adsorbed layer of O atoms on Al-terminated Ni2Al3(10-11), periodic surface cell of 1.21 square nanometres by optB88-vdW//rev-vdW-DF2 (remark: not checked against measurements) => mean formation energy per adsorbate (0.8 per nm², against O2(g)) -4.72 eV, mean formation energy per adsorbate (2.5 per nm², against O2(g)) -4.74 eV, mean formation energy per adsorbate (4.1 per nm², against O2(g)) -4.68 eV